{"compound": "Bi2RuScO6", "space_group": "R3", "system": "Sn substituting for Bi (site 1 of 2), 1 in 6", "method": "DFT-PBEsol", "substitutional energy [eV]": -0.25}
{"compound": "Ba4Se3S5", "space_group": "P1", "system": "As substituting for S (site 4 of 5), 1 in 15", "method": "r2SCAN+rVV10", "remark": "doubtful: it includes the strain energy of another functional's geometry", "substitutional energy [eV]": 1.72}